HfSnS3Te (space group P3m1); HSE03 (remark: doubtful); density of states within about 0.4 eV of the Fermi level 0.183 states/eV per atom
Ba2LaZrO6 (space group C2/m), neutral La-on-Ba antisite, 30-atom cell; DFT (PBEsol); density of states within about 0.4 eV of the Fermi level 0.806 states/eV per atom
ordered Hf0.5Ti0.5Ag5 (space group I4/mmm); mBEEF; density of states within about 0.4 eV of the Fermi level 0.553 states/eV per atom; energy of mixing from HfAg5 and TiAg5 in the P4/mmm structure -1.493 meV/atom
ordered Ta0.5Nb0.5Ru3 (space group P4/mmm); GAM; density of states within about 0.4 eV of the Fermi level 1.198 states/eV per atom; energy of mixing from NbRu3 and TaRu3 in the Pm-3m structure -0.141 meV/atom
La4AgZn2Al (space group R-3m), Sn_Al, 1 in every 4 substituted; r2SCAN meta-GGA; density of states within about 0.4 eV of the Fermi level 0.914 states/eV per atom
NbW3S6Se2 (space group P3m1), neutral Nb vacancy, 48-atom cell; rVV10; density of states within about 0.4 eV of the Fermi level 0.165 states/eV per atom
Y2Ni3Cu (space group P63/mmc), V_Y^×, 36 atoms/cell; DFT (PBEsol); density of states within about 0.4 eV of the Fermi level 0.626 states/eV per atom
YRe4Si2 (space group P42/mnm), Ge_Si, 1 in every 8 substituted; HSE12s; density of states within about 0.4 eV of the Fermi level 0.364 states/eV per atom
Ta9VGe6 (space group Amm2), Ta_Ge^× (site 1 of 4), 32 atoms/cell; HSE06 hybrid DFT; density of states within about 0.4 eV of the Fermi level 0.431 states/eV per atom
Fe2Co2Pt (space group R3m), Pt_Fe^× (next to 6 Co and 6 Fe), 35 atoms/cell; DFT (PBEsol); density of states within about 0.4 eV of the Fermi level 1.100 states/eV per atom; spin polarisation near the Fermi level -45.16 %; net spin moment of the cell 59.7 μB; largest spin moment on one atom 2.728 μB
Ca2Rh3Al (space group R-3m), Zn_Al, 1 in every 4 substituted; DFT (PBEsol); density of states within about 0.4 eV of the Fermi level 0.735 states/eV per atom
Sc2Rh4Cu2B (space group I4/mmm), C substituting for B, 1 in 4; HSE06 hybrid DFT; density of states within about 0.4 eV of the Fermi level 0.172 states/eV per atom
ZrCo4Cu (space group F-43m), Cd_Cu, 1 in every 4 substituted; optB86b-vdW; density of states within about 0.4 eV of the Fermi level 1.243 states/eV per atom; spin polarisation near the Fermi level -55.51 %; net spin moment of the cell 16.43 μB; largest spin moment on one atom 1.170 μB
Sr3Ca2Sb3 (space group P63/mcm), Ba_Ca, 1 in every 8 substituted; r2SCAN meta-GGA; density of states within about 0.4 eV of the Fermi level 0.284 states/eV per atom
Ta2TiVFe2 (space group C2/m); r2SCAN meta-GGA; density of states within about 0.4 eV of the Fermi level 0.944 states/eV per atom; shear modulus (Hill average) 90.77 GPa; Young's modulus (Hill average) 239.8 GPa; energy of mixing from TaVFe and TaTiFe in the Imma structure 40.98 meV/atom; Poisson's ratio (Hill average) 0.321; longitudinal speed of sound in a polycrystal 5.536 km/s
orthorhombic PtSi (space group Pnma), Ag substituting for Pt, 1 in 16; DFT (PBEsol); density of states within about 0.4 eV of the Fermi level 0.259 states/eV per atom